Calculated properties

Task: estimate the r2SCAN+U+rVV10 result for Bi2FeO(SeO3)2Cl3 (P21/m).
Answer: number of electrons in occupied 6s states per Bi atom 1.9, centre of gravity of the occupied Bi 6s states with respect to the top of the valence band -8.63 eV, number of electrons in occupied 6p states per Bi atom 1.3, centre of gravity of the occupied Bi 6p states with respect to the top of the valence band -3.78 eV, number of electrons in occupied 3d states per Fe atom 5.6 and centre of gravity of the occupied Fe 3d states with respect to the top of the valence band -6.03 eV

Task: estimate the r²SCAN result for Ba2CdTeO6 (R-3).
Answer: EFG tensor eigenvalue Vzz for Ba 0.66 ×10²¹ V/m², EFG asymmetry parameter η at the Ba site 0.00, size of the Ba NMR quadrupolar coupling CQ 3.79 MHz, highest Ba NQR frequency 1.89 MHz, EFG tensor eigenvalue Vzz for Cd 0.21 ×10²¹ V/m² and EFG asymmetry parameter η at the Cd site 0.00

Task: estimate the r²SCAN result for Zn2Ga4Al3 (P3m1).
Answer: mean net atomic charge of Zn from Bader analysis -0.15 e, mean net atomic charge of Ga from Bader analysis -0.19 e and mean net atomic charge of Al from Bader analysis 0.35 e

Q: What does r²SCAN give for BaCa6 (C2/m)?
A: The magnetic moment is 0.0 μB per atom.

Q: What does r2SCAN+rVV10 shifted to the HSE06 gap give for Cs3HgBr5 (Pnma)?
A: The photon energy at which the direct absorption coefficient reaches 1 μm⁻¹ is 3.70 eV, the computed E_onset − Eg is 0.08 eV, the photon energy at which the direct absorption coefficient reaches 10 μm⁻¹ is 4.10 eV, the α_direct at λ = 589 nm is 0.00 per μm and the theoretical maximum power conversion efficiency of a 0.5 μm thick solar cell from direct absorption is 0.6 %.

Q: What does r²SCAN give for Ca3Ag4Ge4 (Immm)?
A: The ε2 at 3 eV excluding the intraband (Drude) term is 15 and the ε2 at 5 eV excluding the intraband (Drude) term is 5.8.

Task: estimate the r²SCAN result for Ba2Cd3In (Cm).
Answer: number of electrons in occupied 5p states per Ba atom 6.0, occupied Ba 5p band center relative to the Fermi level -14.12 eV, number of electrons in occupied 4d states per Cd atom 10, occupied Cd 4d band center relative to the Fermi level -8.96 eV, number of electrons in occupied 5s states per In atom 1.7 and occupied In 5s band center relative to the Fermi level -5.08 eV

Task: estimate the r2SCAN+rVV10 result for CsSc2Cl7 (P21/m).
Answer: mean atoms-in-molecules (AIM) basin volume for Cs 37.7 Å3, mean atoms-in-molecules (AIM) basin volume for Sc 9.6 Å3 and mean atoms-in-molecules (AIM) basin volume for Cl 31.3 Å3

Task: estimate the r2SCAN+rVV10 result for Cs4NpO5 (I4).
Answer: computed electronic band gap 1.7 eV

Q: What does r²SCAN give for Rb4CuGe2O7 (P-1)?
A: The ΔEf is -1.7 eV atom⁻¹.

Task: estimate the r²SCAN result for ordered Mg0.5Zn0.5S (R3m).
Answer: energy separation ΔE to the next valence band 0.00 eV

Task: estimate the r2SCAN+rVV10 result for CsK2AgO2 (I4/mmm).
Answer: Ag–O nearest-neighbor distance 2.00 Å, K–O nearest-neighbor distance 2.70 Å and Cs–O nearest-neighbor distance 2.92 Å

Q: What does r²SCAN give for Tl2CeO2F2 (I4/mmm)?
A: The hull distance is 119 meV/atom, the cohesion energy is 4.78 eV atom⁻¹, the ρ is 7.45 g/cm^3 and the ΔEf with SOC is -2.499 eV atom⁻¹.

Task: estimate the r2SCAN+U result for BaCuAs2O7 (P21/c).
Answer: EFG tensor eigenvalue Vzz for Ba -6.21 ×10²¹ V/m², EFG asymmetry parameter η at the Ba site 0.97, size of the Ba NMR quadrupolar coupling CQ 35.4 MHz, highest Ba NQR frequency 20.3 MHz, EFG tensor eigenvalue Vzz for Cu -15.5 ×10²¹ V/m² and EFG asymmetry parameter η at the Cu site 0.07

Q: What does r2SCAN+rVV10 give for Y2H2Br3Cl (P3m1)?
A: The energy separation ΔE to the next valence band is 0.26 eV.

Q: What does r²SCAN give for Sc4CuGaO (Cmcm)?
A: The resistivity × MFP, worst axis is 546 ×10⁻¹⁶ Ω m².

Task: estimate the r²SCAN result for Ca2Ni5Zn12 (R-3m).
Answer: EFG tensor eigenvalue Vzz for Ca 0.52 ×10²¹ V/m², EFG asymmetry parameter η at the Ca site 0.00, size of the Ca NMR quadrupolar coupling CQ 0.514 MHz and highest Ca NQR frequency 0.110 MHz

Task: estimate the r²SCAN result for Fr2NaScF6 (Fm-3m).
Answer: computed electronic band gap 7.5 eV

Q: What does r²SCAN give for La3Al2Ge2 (C2/m)?
A: The reflectivity at 450 nm is 45 %, the reflectivity at 550 nm is 48 %, the reflectivity at 633 nm is 50 % and the reflectivity at 650 nm is 50 %.

Q: What does r²SCAN give for VIrCuGa (F-43m)?
A: The Ir–Ga nearest-neighbor distance is 2.59 Å, the V–Cu nearest-neighbor distance is 2.59 Å and the V–Ir nearest-neighbor distance is 2.59 Å.

Q: What does r2SCAN shifted to the HSE06 gap give for Rb2YCu3F12 (C2)?
A: The n(589 nm) at 22° from the a axis is 1.54, the index of refraction along b at a wavelength of 589 nm is 2.65 and the n (λ = 589 nm, E at 55° to c) is 3.73.

Q: What does r2SCAN+rVV10 give for KHgI (P4/nmm)?
A: The closest Hg–Hg contact distance is 3.42 Å and the K–I nearest-neighbor distance is 3.43 Å.

Task: estimate the r²SCAN result for Hf5ZrN5 (C2/m).
Answer: D(EF) with spin-orbit interaction 0.29 per eV per atom and E_coh with spin-orbit coupling 7.17 eV atom⁻¹

Q: What does r²SCAN give for MnPt (P4/mmm)?
A: The mean atoms-in-molecules (AIM) basin volume for Mn is 10.2 Å3 and the mean atoms-in-molecules (AIM) basin volume for Pt is 19.1 Å3.

Task: estimate the r2SCAN+U result for Sr4VMoO8 (C2/m).
Answer: hull distance 0.0 meV/atom and ρ 5.38 g/cm^3

Task: estimate the r2SCAN+rVV10 result for Na2YNpSe4 (P2/m).
Answer: mean net atomic charge of Na from Bader analysis 0.86 e, mean net atomic charge of Y from Bader analysis 1.96 e, mean net atomic charge of Np from Bader analysis 1.79 e and mean net atomic charge of Se from Bader analysis -1.37 e

Q: What does r²SCAN give for Sc3ZrRu2 (P4/mmm)?
A: The L* value is 76, the CIELAB a* is 2, the CIELAB b* is 4 and the C* is 5.

Q: What does r²SCAN give for hcp Ni (P63/mmc)?
A: The bulk modulus K is 215 GPa.
In the lab, Ni (fcc, Fm-3m) shows a bulk modulus of 180 GPa (approximate value).

Q: What does r2SCAN+U give for CuCr2O5 (C2/c)?
A: The μ0M is 0.44 T and the spin polarization ratio at the Fermi level is 100 %.

Task: estimate the r2SCAN+U+rVV10 result for Fr3MnCl5 (I4/mcm).
Answer: magnetic moment 0.6 μB per atom

Q: What does r2SCAN+rVV10 give for La8GeSb5 (I-4)?
A: The G is 29.1 GPa, the Young's modulus E is 74.8 GPa, the negative ratio of transverse to axial strain is 0.29, the ρ is 6.67 g/cm^3, the incompressibility K is 58.4 GPa and the universal elastic anisotropy index is 0.27.

Task: estimate the r²SCAN result for LaMn3Si2 (C2/m).
Answer: ΔEf -0.5 eV atom⁻¹